Computed values

| crystal | space group | system | method | remark | result |
|---|---|---|---|---|---|
| tetragonal K2NaMnF6 | I4/mmm | - | r2SCAN + SOC | - | mL(Mn) with spins along the a direction -0.004 μ_B |
| orthorhombic YbMgAu | Pnma | - | r2SCAN meta-GGA | - | electric field gradient Vzz at Au 14.5 ×10²¹ V/m²; (Vxx − Vyy)/Vzz at the Au site 0.90 |
| Fe2CoPt | P4/mmm | - | r2SCAN meta-GGA | - | electric field gradient Vzz at Co 0.51 ×10²¹ V/m²; Co quadrupolar coupling constant CQ (absolute value) 5.15 MHz; position of the highest-frequency peak in the cobalt NQR spectrum 1.10 MHz |
| orthorhombic AgHg2AsO4 | Pbam | - | r2SCAN meta-GGA | - | electric field gradient Vzz at Hg -30.7 ×10²¹ V/m²; (Vxx − Vyy)/Vzz at the Hg site 0.03; Hg quadrupolar coupling constant CQ (absolute value) 287 MHz; position of the highest-frequency peak in the mercury NQR spectrum 143 MHz |
| orthorhombic U2SiO8·2H2O | Fddd | hole-type charge carriers | HSE06 + SOC | - | maximum PF/τ at 300 K with a Seebeck coefficient of at least 100 μV/K in magnitude 6.5 ×10¹⁰ W/(m K² s) |
| monoclinic Sr8AgN2 | C2/m | - | r2SCAN+rVV10 | - | ρλ along the worst axis 108 ×10⁻¹⁶ Ω m² |
| tetragonal LaY2Ag | P4/mmm | - | r2SCAN meta-GGA | - | (Vxx − Vyy)/Vzz at the La site 0.00; (Vxx − Vyy)/Vzz at the Y site 0.00; (Vxx − Vyy)/Vzz at the Ag site 0.00 |
| rhombohedral Na3MoO3F3 | R3 | - | r2SCAN meta-GGA | - | Na RMS displacement per axis at 0 K 0.065 Å; Mo RMS displacement per axis at 0 K 0.036 Å; O RMS displacement per axis at 0 K 0.064 Å; F RMS displacement per axis at 0 K 0.064 Å |
| CeMgPd | P-62m | - | r2SCAN meta-GGA | - | reflectance at 450 nm 46 %; reflectance at 550 nm 53 %; reflectance at 633 nm 62 %; reflectance at 650 nm 63 % |
| monoclinic Cr2TiSe6 | C2/m | - | r2SCAN + SOC | - | magneto-crystalline anisotropy energy density K_MCA 0.071 MJ/m³; magneto-crystalline anisotropy energy E_MCA 0.043 meV per magnetic atom |
| triclinic C8H5NO2 | P-1 | - | r2SCAN+rVV10 shifted to the HSE06 gap | - | Abbe number Vd 6.8 |
| tetragonal SrIrSiN | P4/nmm | - | r2SCAN meta-GGA | - | Ir quadrupolar coupling constant CQ (absolute value) 637 MHz; position of the highest-frequency peak in the iridium NQR spectrum 319 MHz |
| tetragonal Pd4PtIn5 | P4/mmm | - | r2SCAN meta-GGA | - | electric field gradient Vzz at Pt -0.55 ×10²¹ V/m²; (Vxx − Vyy)/Vzz at the Pt site 0.00 |
| VNiCuZn | P4mm | - | r2SCAN meta-GGA | The state that began with all its spins parallel has lost its moments, and lies 44 meV per spin above this order in r2SCAN, which is far less than parallel spins do in the model. So its spins don't follow the model, and none of these values can be relied on | largest spin-wave velocity 46 km s⁻¹ |
| monoclinic PtN2S2 | C2/m | - | r2SCAN + SOC | - | Seebeck coefficient α (undoped, direction of maximum σ, T = 900 K) -652 uV/K; intrinsic thermopower along the second most conductive direction at 900 K -617 uV/K; intrinsic thermopower along the third most conductive direction at 900 K -781 uV/K |
| Sr6IrCu | C2/m | - | r2SCAN+rVV10 | - | electric field gradient Vzz at Ir 1.31 ×10²¹ V/m²; (Vxx − Vyy)/Vzz at the Ir site 0.35; Ir quadrupolar coupling constant CQ (absolute value) 25.9 MHz; position of the highest-frequency peak in the iridium NQR spectrum 13.2 MHz |
| FeAlO3 | Pna21 | - | r2SCAN meta-GGA | - | Curie temp. 330 K |
| cubic Bi4Mn6O19 | I23 | - | HSE06 hybrid DFT | - | highest Mn on-site moment magnitude within atom-centered spheres 2.74 μ_B; highest O on-site moment magnitude within atom-centered spheres 0.25 μ_B |
| Zr3TiZn4 | P4/mmm | - | r2SCAN + SOC | - | magneto-crystalline anisotropy energy density K_MCA -0.014 MJ/m³; magneto-crystalline anisotropy energy E_MCA -0.013 meV per magnetic atom |
| orthorhombic Zr3Ir2Si3 | Cmcm | 193Ir Mössbauer spectrum | r2SCAN meta-GGA | - | nuclear quadrupole splitting of Ir 1.14 mm/s; electric field gradient Vzz at Ir 6.44 ×10²¹ V/m²; (Vxx − Vyy)/Vzz at the Ir site 0.97 |
| tetragonal Li5Pt2Si | P-4m2 | - | r2SCAN meta-GGA | - | electric field gradient Vzz at Pt 17.1 ×10²¹ V/m²; (Vxx − Vyy)/Vzz at the Pt site 0.93 |
| Cu3AsO4 | I-42m | - | HSE06 + SOC | - | intrinsic electrical conductivity divided by the relaxation time at 300 K 0.0019 ×10¹⁸ per Ω m s; intrinsic electrical conductivity divided by the relaxation time at 600 K 0.27 ×10¹⁸ per Ω m s; intrinsic electrical conductivity divided by the relaxation time at 900 K 1.7 ×10¹⁸ per Ω m s |
| Yb4Rh7As6 | Im-3m | - | r2SCAN meta-GGA | - | saturation magnetization 0.066 T |
| rhombohedral BaGeF6 | R-3m | Pm replacing Ba (Pm_Ba), under the most favorable growth conditions for the defect | r2SCAN with HSE06 band edges | - | E_form (EF at midgap) -0.01 eV |
| I-4 Ni3P(110) on I41md NbP(001) | - | - | r2SCAN+rVV10 | the work of separation and contact potential missed their lab checks | ideal work of separation 2.41 J/m^2; contact potential difference (CPD) 0.28 eV |
| Na2Ca3BiO6 | C2/m | - | r2SCAN meta-GGA | - | convex hull distance ΔE_hull 51 meV atom⁻¹; cohesive energy per atom 4.64 eV atom⁻¹; density 4.79 g/cm^3; formation energy with SOC -2.290 eV atom⁻¹ |
| triclinic C11H5AuCl2F5N | P-1 | - | r2SCAN+rVV10 | - | Au quadrupolar coupling constant CQ (absolute value) 239 MHz; position of the highest-frequency peak in the gold NQR spectrum 134 MHz |
| hexagonal Hf3NiRhAuAl3 | P-6 | - | r2SCAN meta-GGA | - | electric field gradient Vzz at Hf 10.3 ×10²¹ V/m²; (Vxx − Vyy)/Vzz at the Hf site 0.12; Hf quadrupolar coupling constant CQ (absolute value) 839 MHz; position of the highest-frequency peak in the hafnium NQR spectrum 179 MHz |
| monoclinic CuAs2O6 | C2/m | - | r2SCAN meta-GGA | - | vibrational free energy at 600 K -8 meV atom⁻¹ |
| Ta2AuAl3 | P63/mmc | 197Au Mössbauer spectrum | r2SCAN meta-GGA | - | nuclear quadrupole splitting of Au 0.62 mm/s; electric field gradient Vzz at Au 5.82 ×10²¹ V/m²; (Vxx − Vyy)/Vzz at the Au site 0.00 |
| trigonal BaMg5Sb4 | P-3m1 | hole-type charge carriers | HSE06 + SOC | - | S at carrier concentration 1e+18 cm⁻³ and T = 900 K 37 uV/K |
| zinc-blende GaSb | F-43m | Be replacing Ga next to the Ga vacancy (Be_Ga–V_Ga) | HSE06 hybrid DFT | Be_Ga–v_Ga can rearrange into a lower defect | charge-state transition level (-/2-) referenced to the VBM 0.18 eV; charge-state transition level (-/2-) under the CBM 0.57 eV |